{"formula": "TiF₂I₂ + HF → TiF₃I + HI protolysis transition state in the gas phase", "case": "on the singlet potential energy surface", "xc": "ωB97X-D3(BJ)", "Ti-I distance (breaking bond) [Å]": 2.90, "Ti-I Mayer bond order (breaking bond)": 0.59, "H-F distance (breaking bond) [Å]": 1.24, "H-F Mayer bond order (breaking bond)": 0.34, "Ti-F distance (forming bond) [Å]": 1.94, "Ti-F Mayer bond order (forming bond)": 0.54}
{"formula": "gas-phase protolysis TiCpCl3 + HI → TiCpCl2I + HCl", "xc": "ωB97X-D3(BJ)", "Ti-I distance (new bond in the first product) [Å]": 2.56, "Ti-I Mayer bond order (new bond in the first product)": 1.18, "Hirshfeld charge on the Ti in the first product [e]": 0.30, "H-Cl distance (new bond in the second product) [Å]": 1.28, "H-Cl Mayer bond order (new bond in the second product)": 0.99}